DFT (LDA) predicts that a sheet of vanadium cadmium iodide VCdI4 in C2/m (1L nanosheet) has an ionization energy of 4.79 eV.
MVS gives the (101) surface of SrRhGa in P4/nmm (3.7 Å film) (remark: doubtful) a density of states within about 0.2 eV of the Fermi level of 0.460 states/eV per atom.
r²SCAN+rVV10 predicts that Zn replacing B in BaB2VO6 in R-3 (1 in every 8 substituted) has a net spin moment of the cell of 3 μB and a largest spin moment on one atom of 0.921 μB.
DFT-r2SCAN predicts that a (10-11) film of CoNi2Al2 intermetallic (thickness: approx. 9 Å, indexing: ordered cell, substitution: In for outermost Al) (remark: doubtful) has a work function of 4.26 eV.